Computed values

Within DFT-r2SCAN, the (110) surface plane of AlRe₃O₁₂ (aluminium perrhenate) (space group Ia3̄) (remark: may be polar) is found to have a surface energy of 0.69 J/m².
Co9SnGe8 (space group P-6m2) was studied in DFT-r2SCAN, where its bulk modulus equals 172 GPa.
rutile tantalum(IV) oxide (space group P4₂/mnm) was studied in r2SCAN+rVV10, where its highest plasma frequency equals 7.67 eV and its ratio of the highest to the middle plasma frequency equals 2.5.
Within DFT-r2SCAN, Fe₆Sb₅Ta₄Ti (space group P1) is found to have a formation energy of -0.13 eV per atom.
Within DFT-r2SCAN, AlGaO₃ (space group Pna2₁) is found to have a density-of-states mass of the electrons of 0.35 mₑ, a density-of-states mass of the holes of 13.02 mₑ, an electrons' least distance to the next band, among the states near their edge of 1.64 eV, an electron mass in the lightest direction of 0.35 mₑ, an electron mass in the heaviest direction of 0.37 mₑ and a distance from the electrons' edge to the other spin's of 0.00 eV.
Within DFT-r2SCAN, stannite copper cadmium germanium selenide (space group I4̄2m) is found to have a lattice thermal conductivity in its best direction at 300 K by the Boltzmann equation in r2SCAN of 4.32 W/(m K).
Within DFT-r2SCAN, LiHoMgWN4 (space group I-4) is found to have a formation energy of -1.14 eV per atom.
Ac₃NbO₇ (space group Cmm2) was studied in DFT-HSE06, where its calculated band gap equals 4.79 eV.